Simulation summary

a-Si3N4 with 4.3 NH2/nm² and 4.3 NH/nm², reaction [C2H3O2]* + Hf(NMe2)4 → NMe2* + [C2H3O2]Hf(NMe2)3 (Hf(NMe2)4 = tetrakis(dimethylamido)hafnium) at a full inhibitor layer of acetic acid (bound by AcOH + NH2* → C2H3O2* + NH3; 4.3 per nm²), in-plane cell area 1.16 nm² by optB88-vdW//r2SCAN+rVV10 (remark: not checked against measurements; an unconfirmed saddle; its edge-sharing tetrahedra may be unusually reactive; one patch of a glass that a learned potential made; the slab has a lower form) → transition-state energy referenced to the reactants at infinite separation 0.65 eV, surface reaction barrier starting from the adsorbed state 1.74 eV
single Ru adatom at a square-microfacet (A-type) step on Ru(0001) with In occupying every third site along its edge by transition-state theory on PBEsol (remark: the same calculation in r2SCAN+rVV10 missed its lab check on barriers; the adatom is metastable, as it's lower once it enters or rearranges the surface; the added element's arrangement is assumed) → per-path rate constant for interlayer hopping down the step at 25 °C 1.1e-06 s⁻¹, per-path rate constant for interlayer hopping down the step at 100 °C 0.0060 s⁻¹, per-path rate constant for interlayer hopping down the step at 250 °C 110 s⁻¹, per-path rate constant for interlayer hopping down the step at 400 °C 25000 s⁻¹
Ta2O5 (amorphous), one Ar atom by transition-state theory on rev-vdW-DF2 on r2SCAN+rVV10 geometries (remark: not checked against measurements; a learned potential made the glass; uncertain by an order of magnitude or more; a real film may be far more permeable; in some cells one of the path's saddles is unconfirmed, so the barrier may be too low) → median log10 gas permeability over 5 cells (mol·m⁻¹·s⁻¹·Pa⁻¹, dilute limit, 25 °C) -72.0, median log10 gas permeability over 5 cells (mol·m⁻¹·s⁻¹·Pa⁻¹, dilute limit, 200 °C) -50.7, median log10 gas permeability over 5 cells (mol·m⁻¹·s⁻¹·Pa⁻¹, dilute limit, 400 °C) -39.9
Ag (Fm-3m), jump of one solute Re atom into a neighboring Ag vacancy, 2.9 Å jump with fractional vector 0, 0.5, 0.5 by DFT-PBEsol (remark: not checked against measurements; sensitive to the k-points; not relaxed in its magnetic state) → activation barrier for the jump 1.17 eV
the first intermediate in the aqueous cleavage of the Hf-O bond of Hf(OH)3-OHf(OH)3 (a cluster model of HfO2) by H2O2 (keeping its O-O bond), 3 further explicit waters, etchant at 1 mol/L, a path on which the metal first binds the new group; at this point: with the bond whole and a new group other than water on the metal by B3LYP-D4/C-PCM → Hf-O bond distance (bond to the leaving group) 2.148 Å
clean Si-Co-Si trilayer-terminated CoSi2(111), F atom (bonded to Si of the surface; one of 2 alike) of reacted MoF6 (split into F4Mo (on Co and Si) and 2 × F (on Si)), θ = 0.91 nm⁻² by r2SCAN on r2SCAN+rVV10 geometries (remark: other products may be lower) → F Bader charge (ground state) -0.85 e, QTAIM charge of F in the presence of the core hole, including the hole's charge -0.08 e, adsorbate's uptake of Bader electrons in response to core ionisation (overstates the charge transfer) 0.34
CH3CHO* on Cu(111) by rev-vdW-DF2 (remark: this method missed its lab check) → adsorption energy E_ads (negative = bound) -0.36 eV, formation energy relative to CH4(g), H2O(g) and H2(g) 2.19 eV
α-cristobalite SiO2(101) with 4.9 single silanols per nm², Cl atom (in CHCl3MoO2; bonded to Mo; Cl-Mo 2.26 Å) of the adsorbed product of the step O-MoCl4* + HCOOH → O-MoCl3(O2CH)* + HCl (earlier: MoCl5 binds at O-H and loses Cl as HCl), coverage 0.61 per nm² by r2SCAN on r2SCAN+rVV10 geometries (remark: the product may have lower forms) → Cl Bader charge (ground state) -0.43 e, QTAIM charge of Cl in the presence of the core hole, including the hole's charge 0.13 e, adsorbate's uptake of Bader electrons in response to core ionisation (overstates the charge transfer) 0.18
a-InGaZnO4 (cooling rate 270 K/ps), O atom (bonded to 1 In, 1 Ga and 1 Zn at 1.83 to 2.09 Å), non-defective cell, melt-quench realization 8 by r2SCAN with semicore states (remark: such values missed their lab check; a learned potential made the glass) → nuclear quadrupole coupling constant C_Q of ¹⁷O 5.20 MHz
Mg-doped rocksalt Al0.75Sc0.25N with 18.8% cation substitution and charge-compensating vacancies on 6.25% of the nitrogen sites, cell and ions relaxed to zero stress, single Al27Sc12Mg9N45 SQS cell by r2SCAN+rVV10 → effective coordination number of Al 5.4, mean bond length around Al 2.041 Å, effective coordination number of Sc 5.6, mean bond length around Sc 2.167 Å, effective coordination number of Mg 5.0, mean bond length around Mg 2.133 Å
OH-terminated amorphous HfO2 (6.7 groups/nm²) bearing Ru(dmbd)(CO)2* formed from Ru(dmbd)(CO)3 by CO elimination, reaction Ru(dmbd)(CO)2* + H2 → Ru(dmbd)(CO)(H2)* + CO, 10 Pa gas pressure, 1.19 nm² cell by transition-state theory on r2SCAN+rVV10 (remark: not checked against measurements; a higher saddle may lie on the way; one patch of a glass that a learned potential made; the ligand could probably leave far faster unaided; the precursor's own reaction is doubtful; the saddle covers only part of the step; with estimated vibrations) → log₁₀ of the net reaction rate per surface site (s⁻¹) at 150 °C, side reactions ignored -11.8, log₁₀ of the net reaction rate per surface site (s⁻¹) at 250 °C, side reactions ignored -8.6, log₁₀ of the net reaction rate per surface site (s⁻¹) at 350 °C, side reactions ignored -6.3, log₁₀ of the net reaction rate per surface site (s⁻¹) at 450 °C, side reactions ignored -4.7
clean Rh(111) surface, O atom (in CHO2; bonded to H and C) of reacted HCOOH (split into CHO2 (on Rh) and H (on Rh)), θ = 1.01 nm⁻² by RPBE ΔSCF on r2SCAN+rVV10 geometries (remark: other products may be lower) → EB(O 1s) (EF = 0, calibrated to one experimental line) 532.83 eV